* Ni₂La₃Si₃ (#63): r2SCAN+rVV10 density of states N(E) averaged over approximately E_F ± 0.4 eV 0.624 states/eV per atom
* Ag₉AuPt₁₇ (#107): r2SCAN+SOC density of states N(E) averaged over approximately E_F ± 0.4 eV 0.805 states/eV per atom
* Ca2Pt4SnSi3 (P-4m2): BLYP density of states N(E) averaged over approximately E_F ± 0.4 eV 0.429 states/eV per atom
* Au₇Ni (#225): HISS (remark: doubtful: the average over energy may be far from the value at the Fermi level itself, and can even change the other way) density of states N(E) averaged over approximately E_F ± 0.4 eV 0.251 states/eV per atom
* WMoGe₂Si₂ (#38): HSEsol density of states N(E) averaged over approximately E_F ± 0.4 eV 0.089 states/eV per atom
* Rh₃Ti (#194), Au on the Rh site, 1 out of 18: r2SCAN meta-GGA density of states N(E) averaged over approximately E_F ± 0.4 eV 0.814 states/eV per atom
* Ga₂CuRh₄Y (#123): HSE06 hybrid DFT density of states N(E) averaged over approximately E_F ± 0.4 eV 0.320 states/eV per atom
* BiIrY (#157): r2SCAN meta-GGA density of states N(E) averaged over approximately E_F ± 0.4 eV 0.453 states/eV per atom